First-principles data

* beta-ZrNI: PBE+D3(BJ) me* 0.89 m_0
* PbAl2TiO6 in P4/mmm: r²SCAN (remark: doubtful) me* 1.23 m_0
* trigonal YLuAl2O6 in #164, +1.2% uniaxial strain along [0001]: r²SCAN me* 0.40 m_0
* hexagonal MoSeTe in #187, +0.75% biaxial strain in the (0001) plane: GGA-PBEsol (remark: doubtful: the gap is so narrow that the bands may be inverted) me* 0.67 m_0
* orthorhombic HfZr2SiO8 in #25, on the lattice of HfZr2TiO8: mBJ me* 0.49 m_0
* orthorhombic ordered Ga0.75Al0.25P in #25, -1% uniaxial strain along [001]: PBE+D3(BJ) me* 0.31 m_0
* monoclinic Na2CuF4 in #14, +3% uniaxial strain along [010], other dimensions held: SCAN (remark: doubtful) me* 6.54 m_0
* cubic Na2MoO4, +1% uniaxial strain along [001]: LAK (remark: doubtful) me* 4.81 m_0
* trigonal YGa4BN6 in #156: DFT-LDA me* 0.23 m_0
* monoclinic LiAg3Cl4 in #12, +3% biaxial strain in the (001) plane, other dimensions held: GGA-PBE me* 0.32 m_0
* rhombohedral ordered Si0.5Ge0.5 in #166, +0.5% uniaxial strain along [0001]: r²SCAN me* 0.22 m_0
* rhombohedral InAlO3 in #155, on the lattice of InGaO3: GGA-PBE me* 0.22 m_0